DFT results

formula  symmetry  system  functional  remark  result
SnPbS2  Amm2  -0.5% biaxial strain in the (001) plane  rVV10  -  volume 26 Å³/atom
GaFe5V4  P4/mmm  -  PET-OMat-S (machine-learned potential)  -  elastic constant C44 83.06 GPa; Poisson's ratio (Hill average) 0.338; longitudinal speed of sound in a polycrystal 5.925 km/s; transverse speed of sound in a polycrystal 2.929 km/s; elastic Debye temperature 428.7 K
SnCuPd2  P4/mmm  at 6 GPa  rev-vdW-DF2  without LO-TO splitting  top optical phonon 219 cm-1
KClF6  R-3m  -0.8% biaxial strain in the (11-20) plane  GGA-PBEsol  doubtful  hole mass (harmonic mean over directions) 4.446 m_e
PbHgLa  P63mc  -  r²SCAN  -  density of states within about 0.2 eV of the Fermi level 0.585 states/eV per atom; shear modulus (Hill average) 17.80 GPa; Young's modulus (Hill average) 47.81 GPa; elastic constant C11 81.17 GPa; elastic constant C12 61.08 GPa; elastic constant C13 31.43 GPa
HfTi2Se6  C2/m  -  rev-vdW-DF2  -  density of states within about 0.2 eV of the Fermi level 0.267 states/eV per atom
Mg5CdSe6  P3m1  -  HSE  -  volume 27 Å³/atom
TlSrO6Br  P312  -  MACE-MPA-0 (machine-learned potential)  -  bulk modulus 74 GPa
ordered Al0.5Ga0.5  R-3m  -1.5% biaxial strain in the (0001) plane  DFT-LDA  doubtful: the k-mesh, or the interpolation on it, may be too coarse  lowest optical phonon at the zone centre (negative if imaginary) 86.04 cm⁻¹
ordered Sn0.375Ge0.625  P-43m  -  r²SCAN  -  energy of formation 0.0 eV/atom
hexagonal gadolinium sesquioxide  P-3m1  -0.8% biaxial strain in the (11-20) plane  GGA-PBEsol  -  strain normal to the (11-20) plane 0.790 %
PbTe3  P4/nmm  -  MACE-MPA-0 (machine-learned potential)  -  bulk modulus 38 GPa
ReMoTe4  P-6m2  -  rev-vdW-DF2  -  volume 26 Å³/atom
Sn3Pd7  C2/m  -  r2SCAN+SOC  -  density of states within about 0.2 eV of the Fermi level 0.386 states/eV per atom
TiVCN  R3m  on the lattice of VHfCN  GGA-PBEsol  -  density of states within about 0.2 eV of the Fermi level 0.502 states/eV per atom; mean Fermi velocity 3.768 10⁵ m/s
LiH3NCl  P21  -  OFR2  -  theoretical band gap 5.1 eV
In3GaAs2Sb2  Pmm2  +1% uniaxial strain along [010], other dimensions held  r²SCAN  -  energy relative to the unstrained cell 0.887 meV/atom; uniaxial stress, positive in tension 0.950 GPa
Cu2Co2Ti3  I4/mmm  at 6 GPa  EAM (force field)  -  volume 13 Å³/atom
ordered InAs0.25Sb0.75  Pmm2  -  PET-OMat-S (machine-learned potential)  -  energy relative to the I-42m order 1.579 meV/atom
MnRhNiZn  Pmmm  -  r²SCAN  -  volume 13 Å³/atom
Mg6Te5Se  C2/m  -2.4% uniaxial strain along [010]  TASK  -  theoretical band gap 2.2 eV
SrBaGeAs2  P21  +1.5% biaxial strain in the (001) plane  GGA-PBEsol  -  theoretical smallest direct gap 0.767 eV
SnCoTiLi  F-43m  -  DD-r2SCANH  -  theoretical smallest direct gap 1.880 eV
MnFe3  Pmma  -  DFT-LDA  -  net moment 1.7 μB/atom